We ran PET-MAD-S 1.6 (machine-learned potential) on ScYAlN3 (P3m1) and found that its enthalpy of formation is -1.74 eV atom⁻¹.

When ordered Sc0.5In0.5N (R-3m) is calculated with revPBE, the enthalpy of formation is -0.62 eV atom⁻¹.

We ran PET-OMAD-S (machine-learned potential) on ordered PbTe0.75Se0.25 (Pm-3m) and found that its enthalpy of formation is -0.39 eV atom⁻¹.

When AgAuInSb (P3m1) is calculated with PW91, the enthalpy of formation is -0.10 eV atom⁻¹.

When Al2RuTi (F-43m) is calculated with r2SCAN, the enthalpy of formation is -0.64 eV atom⁻¹.

We ran PET-OMAD-S (machine-learned potential) on AgAlPtRu (F-43m) and found that its enthalpy of formation is -0.15 eV atom⁻¹.

We ran PBE on AgGaSn (R3m) and found that its enthalpy of formation is 0.08 eV atom⁻¹.

We ran PBEsol on Mo2NbCN2 (P3m1) and found that its enthalpy of formation is -0.64 eV atom⁻¹.